Crystal  Space group  Functional  Average of the 4 shortest interatomic distances from the Zn site [angstrom]
ZnNb2Se6  C2/m  rVV10  2.583
Zn$_{4}$SnTe$_{4}$Se  Cm, No. 8  hybrid DFT (HSE06)  2.638
Zn2HgSe2Te  Cm  DFT-PBEsol  2.513
Ag$_{2}$ZnGeSSe$_{3}$  Cm, No. 8  hybrid DFT (HSE06)  2.473
Ag$_{2}$ZnSiSe$_{2}$Te$_{2}$  C2, No. 5  hybrid DFT (HSE06)  2.609
ordered Zn$_{0.8}$Hg$_{0.2}$S$_{0.8}$Te$_{0.2}$  Cm, No. 8  DFT (r2SCAN)  2.396
Zn$_{2}$HgS$_{2}$Te  Cm, No. 8  DFT-PBEsol  2.441
Sr$_{2}$ZnN$_{2}$O$_{8}$  C2/m, No. 12  hybrid DFT (HSE06)  1.998
InZnI$_{3}$  C2/m, No. 12  r²SCAN+rVV10  2.620